First-principles data

1. rutile GeO$_2$ (space group P4$_2$/mnm, #136), vacant O site (Va$_\text{O}$), charge +1, spin 1/2, about C2v symmetry, nucleus: Ge with 6 O at 1.87 to 1.91 Å, 3.42 Å from the atom with the most spin, mean of 4 alike: r²SCAN on HSE06 geometries (remark: this charge is never the stable one; the isotropic part lacks core polarization) isotropic hyperfine coupling A$_{iso}$ of the ⁷³Ge nucleus -12.0 MHz, b(⁷³Ge) (hyperfine tensor with A∥ = a + 2b) -0.27 MHz
2. diamond-cubic Ge (space group Fd-3m), vacancy of Ge, at the measured lattice, charge -1, spin 1/2, about Cs symmetry, nucleus: Ge with 3 Ge at 2.48 to 2.57 Å, 3.49 Å from the atom with the most spin, mean of 2 alike: r²SCAN on HSE06 geometries (remark: probably depends on the cell's size; sensitive to the k-mesh; the isotropic part lacks core polarization) isotropic hyperfine coupling A$_{iso}$ of the ⁷³Ge nucleus -19.5 MHz, b(⁷³Ge) (hyperfine tensor with A∥ = a + 2b) -1.22 MHz
3. zinc-blende SiGe (space group F-43m), vacancy of Si, an ordered alloy, charge -3, spin 1/2, about C2v symmetry, nucleus: Ge with 3 Si at 2.43 to 2.47 Å, with the most spin, mean of 2 alike: HSE06 hybrid DFT (remark: the isotropic part lacks core polarization) isotropic hyperfine coupling A$_{iso}$ of the ⁷³Ge nucleus -207 MHz, b(⁷³Ge) (hyperfine tensor with A∥ = a + 2b) -8.08 MHz
4. α-quartz O$_2$Si, complex formed by C substituting for O and Ge substituting for Si (C$_\text{O}$–Ge$_\text{Si}$), charge 0, spin 1, about C1 symmetry, nucleus: Ge with 3 O at 1.73 to 1.74 Å and 1 C at 1.85 Å, part of the defect, 1.85 Å from the atom with the most spin: PBEsol on HSE06 geometries (remark: the isotropic part lacks core polarization) isotropic hyperfine coupling A$_{iso}$ of the ⁷³Ge nucleus 12.6 MHz, b(⁷³Ge) (hyperfine tensor with A∥ = a + 2b) 0.83 MHz